At the r2SCAN shifted to the HSE06 gap + SOC level, KBiP2S7 (space group P21/c) shows a refractive index at long wavelengths of 2.51, an electronic permittivity of 6.32, a refractive index at 589 nm of 2.76, a birefringence at long wavelengths of 0.132, a birefringence at 589 nm of 0.209 and an onset of direct absorption at 1 per μm of 2.66 eV. At the r2SCAN+rVV10 shifted to the HSE06 gap level, In(HF2)F2 (space group C2/c) shows a refractive index at long wavelengths of 1.47, an electronic permittivity of 2.17, a refractive index at 589 nm of 1.48, a birefringence at long wavelengths of 0.051, a birefringence at 589 nm of 0.052 and a Abbe number of 82. According to r2SCAN+U shifted to the HSE06 gap, YMnO3 (space group P21/c) has a refractive index at long wavelengths of 2.06, an electronic permittivity of 4.24, a refractive index at 589 nm of 2.13, a birefringence at long wavelengths of 0.178, a birefringence at 589 nm of 0.241 and a Abbe number of 17. Experiment gives YMnO3 (hexagonal, P63cm) a refractive index of 4 (far infrared, 15 to 50 cm-1, far-infrared transmission). According to r2SCAN+rVV10 shifted to the HSE06 gap, Cs5BrF4 (space group C2/m) has a refractive index at long wavelengths of 1.58, an electronic permittivity of 2.50, a refractive index at 589 nm of 1.60, a birefringence at long wavelengths of 0.013, a birefringence at 589 nm of 0.014 and a Abbe number of 55. At the r2SCAN+U shifted to the HSE06 gap level, Tl4VF7 (space group C2/m) shows a refractive index at long wavelengths of 1.80, an electronic permittivity of 3.22, a refractive index at 589 nm of 1.83, a birefringence at long wavelengths of 0.071, a birefringence at 589 nm of 0.080 and a Abbe number of 33. At the r2SCAN shifted to the HSE06 gap level, Ba2CaOs3O12 (space group C2) shows a refractive index at long wavelengths of 2.78, an electronic permittivity of 7.73, a refractive index at 589 nm of 2.31, a birefringence at long wavelengths of 0.345, a birefringence at 589 nm of 0.490 and an onset of direct absorption at 1 per μm of 1.45 eV. According to r2SCAN+rVV10 shifted to the HSE06 gap, Bi3InTe6 (space group R3m) has a refractive index at long wavelengths of 4.80, an electronic permittivity of 23.1, a refractive index at 589 nm of 5.57, a birefringence at long wavelengths of 0.050, a birefringence at 589 nm of 0.640 and an onset of direct absorption at 1 per μm of 1.16 eV. According to r2SCAN shifted to the HSE06 gap, Ca2MgNpN4 (space group I4/mmm) has a refractive index at long wavelengths of 2.51, an electronic permittivity of 6.30, a refractive index at 589 nm of 2.65, a birefringence at long wavelengths of 0.058, a birefringence at 589 nm of 0.010 and a Abbe number of 13.